Within r²SCAN+rVV10, C₂H₄ adsorbed on OH-terminated amorphous HfO₂ (6.7 OH nm⁻²) (not dissociated, surface concentration 0.84E14 cm-2) (remark: not checked against measurements; one small patch, and a learned potential made the glass) is found to have an adsorption energy E_ads (negative = exothermic) of -0.50 eV.

the F-43m GaAs host with zinc incorporated at 3.12% of the gallium lattice positions (6.9×10²⁰ cm⁻³) (periodically doped with neutral impurities, r2SCAN cell parameters from before doping, excluding SOC) was studied in r²SCAN (remark: not checked against measurements), where its number of mobile holes per impurity atom equals 1.

Within ωB97M-V//r²SCAN+rVV10, tBuNH2 adsorbed on α-cristobalite SiO2(101) with 2.4 OSiMe3 and 2.4 OH per nm² (not dissociated, surface concentration 0.61E14 cm-2) (remark: not checked against measurements; distant slab atoms move, so it may depend on the cell's size; one of several forms of this termination) is found to have an adsorption energy E_ads (negative = exothermic) of -0.75 eV.

Within HISS + one-dimensional multiphonon theory with HSE06 coupling, lithium incorporated on the gallium sublattice (LiGa) in β-Ga₂O₃ (6-fold O-coordinated Ga site, mean distance 2.00 Å, total magnetic moment 1 μB for q = -1 and 0 μB for q = -2, metastable configuration for q = -1) (remark: the host also self-traps holes; from an extrapolated curve; other routes probably dominate; near or past the s-wave limit, so it only shows fast capture; such values missed their lab check badly, and real capture can be far faster) is found to have a σp(T = 300 K) for direct multiphonon capture of a hole at a defect of charge -2 of 1.6e-14 cm².

Within HSE06 on r²SCAN geometries, an O atom (bonded to 1 In, 1 Ga and 1 Zn; 3.26 Å from the defect) at an O vacancy (charge +2; the missing O was bonded to 2 In, 1 Ga and 1 Zn; nearest metals Ga at 2.1 Å, In at 2.4 Å, Zn at 2.6 Å, In at 2.8 Å and Zn at 3.2 Å) in a-InGaZnO₄ (remark: such values missed their lab check; a learned potential made the glass; includes a lasting rearrangement of the glass) is found to have a ¹⁷O quadrupolar coupling constant C_Q of 5.71 MHz.

an isolated pair of neutral Al and Au atoms (lowest electronic state found, relative to the separate atoms) was studied in scalar-relativistic Hartree-Fock (remark: not checked against measurements), where its pair potential V(r) at r = 0.6 Å equals 836.6 eV, its pair potential V(r) at r = 0.7 Å equals 497.0 eV, its pair potential V(r) at r = 0.8 Å equals 309.0 eV, its pair potential V(r) at r = 0.9 Å equals 196.0 eV, its pair potential V(r) at r = 1 Å equals 124.5 eV and its pair potential V(r) at r = 1.1 Å equals 79.58 eV.

gaseous RuO2F2 (name: difluorodioxoruthenium) was studied in ωB97M-V without VV10//ωB97X-D3(BJ), where its dipole moment equals 1.95 D.

the chlorine-terminated (100) surface of Si₀.₅Ge₀.₅ in the 2×1 reconstruction, each dimer atom singly capped, following adsorption of 3.3 oxygen atoms per square nanometer (A = 1.23 nm² per surface cell) was studied in r²SCAN+rVV10 (remark: a rebuilt layer, which a real surface needn't reach; from a provisional projection; one random arrangement of the alloy), where its pre-modification mean ICOHP of intact back-bonds to Ge and Si at surface Si sites that receive 1 added O equals -5.40 eV and its average ICOHP of intact back bonds to Ge and Si after modification, for surface Si bonded to 1 added O equals -5.61 eV.

an antipolar Pbca Hf₀.₅Zr₀.₅O₂ (001) slab in vacuum (6 cation layers) (10.0 x 5.2 x 5.1 Å reference cell for hkl, interleaved Hf and Zr planes, top and bottom surfaces each with 5 H₂O adsorbed per 53 Å² cell) was studied in one-shot HSE06 on r²SCAN+rVV10 orbitals and geometries (remark: not checked against measurements; some molecules are loosely bound and turn easily; sensitive to the arrangement of H; the k-mesh can miss a band edge), where its ionisation energy (mean of both faces) equals 7.33 eV, its average electron affinity (EA) of the top and bottom surfaces equals 1.52 eV and its calculated electronic band gap (counting any surface states) equals 5.81 eV.

NHNH on the (211) surface of iridium was studied in optB88-vdW//rev-vdW-DF2 (remark: the same calculation in rev-vdW-DF2 missed its lab check), where its E_ads (negative if bound) equals -2.96 eV and its formation energy relative to NH₃(g) and H₂(g) equals 0.22 eV.

Within RPBE-D3//r²SCAN+rVV10, Hf(NMe2)4 adsorbed on hydroxylated monoclinic ZrO2(-111), with 4.5 bridging OH per nm² (not dissociated, surface concentration 0.75E14 cm-2) (remark: not checked against measurements; a bond of the surface opens) is found to have an adsorption energy E_ads (negative = exothermic) of -2.40 eV.

Within RPBE//r²SCAN+rVV10, the reaction In(CH3)3(g) + NH2* → NH(In(CH3)2)* + CH4(g) (exchange with a surface group; the two bonds swap partners) at a surface In atom on InN(0001) with co-adsorbed H on surrounding sites (H-covered to 0.75 monolayer, next to an H-covered In, 1.30 nm² periodic surface cell) (remark: not checked against measurements; the surface rearranged as it relaxed) is found to have an energy of adsorption before reaction, with negative values for bound states of 0.31 eV, an energy change on going from the separated reactants to the separated products of -0.62 eV, a product-complex energy relative to the separated reactants (products adsorbed, not yet desorbed) of -0.46 eV and an E_des (product) of -0.16 eV.